formula & space group & method & rigidity modulus [GPa] & elastic modulus (E) [GPa] & Poisson's ratio & density [g cm⁻³] & bulk modulus B [GPa] & universal elastic anisotropy (A$_U$) & expt. \\
\hline
intermetallic MgZrInGa & Pmmm & r2SCAN & 58.2 & 142 & 0.22 & 6.33 & 85.3 & 0.04 & - \\
intermetallic ZrV$_4$Mo & F$\bar{4}$3m & r2SCAN & 23.7 & 68.2 & 0.44 & 7.10 & 183 & 0.45 & - \\
intermetallic Zr$_3$Ir$_2$AuZn$_3$ & P$\bar{6}$2m & r2SCAN & 59.3 & 158 & 0.33 & 11.2 & 154 & 0.76 & - \\
CaMg3O4 & Pmmm & r2SCAN & 110 & 265 & 0.20 & 3.49 & 149 & 0.07 & - \\
intermetallic BaMg$_2$Ir & Cmcm & r2SCAN & 22.7 & 57.4 & 0.27 & 6.02 & 39.8 & 0.43 & - \\
rubidium chromium sulfide RbCr$_3$S$_5$ & C2/m & r2SCAN & 38.1 & 93.9 & 0.23 & 3.78 & 56.4 & 0.49 & - \\
C3 K1 N5 O4 & P2$_1$/c & r2SCAN & 6.1 & 15.9 & 0.31 & 2.06 & 11.1 & 1.9 & - \\
intermetallic YZr$_2$Co$_3$ & P4/mmm & r2SCAN & 65.4 & 165 & 0.26 & 7.12 & 114 & 0.10 & - \\
La2IrZn3 & Cm & r2SCAN & 16.5 & 46.1 & 0.39 & 8.59 & 70.4 & 2.8 & - \\
titanium rhodium zinc silicide TiRh$_4$Zn$_2$Si & P4/mmm & r2SCAN & 85.7 & 228 & 0.33 & 9.66 & 223 & 0.38 & - \\
intermetallic Y$_3$Mg$_4$Pd$_4$ & Immm & r2SCAN & 19.4 & 53.6 & 0.38 & 5.65 & 74.5 & 1.5 & - \\
Eu3InP3 & Pnma & r2SCAN+rVV10 & 28.6 & 71.9 & 0.26 & 6.23 & 48.8 & 0.50 & density 6.018 g/cm³ (orthorhombic, single crystal, X-ray density from lattice parameters) \\
intermetallic YMg$_2$Rh$_4$Sn & R$\bar{3}$m & r2SCAN & 66.4 & 172 & 0.29 & 8.43 & 139 & 0.02 & - \\
lanthanum yttrium molybdenum oxide LaY$_3$Mo$_4$O$_{14}$ & P$\bar{1}$ & r2SCAN+U & 90.9 & 236 & 0.30 & 6.02 & 192 & 0.03 & - \\
intermetallic La$_2$Ni$_2$In & Pbam & r2SCAN & 25.9 & 68.7 & 0.33 & 7.40 & 65.2 & 0.40 & - \\
As1 Ba1 Cu1 S4 & I$\bar{4}$ & r2SCAN+rVV10 & 12.9 & 34.3 & 0.33 & 3.64 & 32.1 & 0.93 & - \\